Computed values

According to PBEsol, Ge5SSe2Te2 (No. 160) has a formation energy per atom of -0.18 eV atom⁻¹.

According to r2SCAN, gallium vanadate (No. 141) (under 6 GPa) (remark: without LO-TO splitting) has an ω_max(Γ) of 990 1/cm.

At the PBEsol level, rhombohedral potassium niobate shows a minimum optical phonon frequency ω_min at the Γ point (imaginary modes negative) of 176.7 1/cm, an average ε_∞ of 5.524, a direction-averaged n(0) of 2.350 and a birefringence n_∥ − n_⊥ relative to the optic axis of -0.091. In the lab, KNbO3 (Amm2) shows an electronic permittivity of 4.69 and a refractive index of 2.3. In the lab, KNbO3 (orthorhombic, Amm2) shows a size of the birefringence of 0.1789 (single crystal, at 532 nm).

At the r²SCAN-L level, VNb3C2N2 (P4/mmm) shows a cell volume per atom of 10.6 Å^3/atom.